DFT results

With GGA-PBEsol, we obtain for CuAu-I ordered InGaAs₂ (space group P4̄m2) (pressure: 6 GPa) (remark: without LO-TO splitting) a highest optical phonon frequency at Γ of 272 cm-1.
Calculations on alpha-tantalum hemicarbide (-2.4% (0001) biaxial strain) with GGA-PBEsol (remark: without LO-TO splitting) yield a highest optical phonon frequency at Γ of 698 cm-1.